First-principles data

Sr15SnW8O40 (P1)
functional: r2SCANh
bandgap calculated with spin–orbit coupling (SOC): 3.39 eV
energy above the convex hull of competing phases: 28 meV atom⁻¹

(132)-oriented Ni8Cu6Sb5 surface (I-4), slab: large
functional: r2SCAN meta-GGA
Ead of H using r²SCAN: -0.76 eV
energy of adsorption of CH3 (r²SCAN meta-GGA): 0.49 eV
atomic hydrogen adsorption energy minus CH3 adsorption energy from the r²SCAN meta-GGA: -1.26 eV

RaTe (radium telluride) (Fm-3m), (100) slab, against: water
functional: HSE06, as a correction to r2SCAN+rVV10
ionization energy I from DFT-HSE06: 4.76 eV
EA (HSE06): 2.21 eV

(001)-oriented Li7Ag32AuF40 surface (P4)
functional: r2SCAN meta-GGA
remark: may be polar
surface formation energy: 0.4 J/m²

LiSbO3 (lithium antimonate) (R-3)
functional: r2SCAN meta-GGA
E_f: -1.8 eV per atom

GdSn22SbO48 (Cm)
functional: r2SCAN meta-GGA
volume per atom: 12 Å³/atom

CsCuTiSeS2 (Pnma)
functional: r2SCAN+rVV10
elongation of the Wulff polyhedron: 1.02
flatness of the Wulff construction: 1.03
fraction of the Wulff shape covered by the predominant {hkl} family: 38 %
average surface energy of the equilibrium crystal shape: 0.45 J/m²
formation energy of a 5 nm nanoparticle: -1.194 eV per atom
sphericity of the Wulff shape: 0.92

RbCrO2 (R-3m)
functional: r2SCAN meta-GGA
maximum local moment m_max: 2.49 Bohr magnetons
saturation magnetization: 0.00 T
energy by which FM order is favored over the best competing order: -1 meV per magnetic atom

Ca2TaSbO7 (Imma)
functional: r2SCAN meta-GGA
calculated energy band gap: 2.1 eV

Sr2CuGa2P3 (P-6m2)
functional: r2SCAN meta-GGA
K0: 68 GPa

Heusler TiMnCo2 (Fm-3m)
functional: r2SCAN meta-GGA
K0: 168 GPa

Co2Ga3 (P-3m1)
functional: r2SCAN meta-GGA
remark: the magnetic order is undecided
maximum local moment m_max: 0.71 Bohr magnetons
saturation magnetization: 0.23 T
spin polarization ratio at the Fermi energy (absolute value): 43 %
energy by which FM order is favored over the best competing order: 1 meV per magnetic atom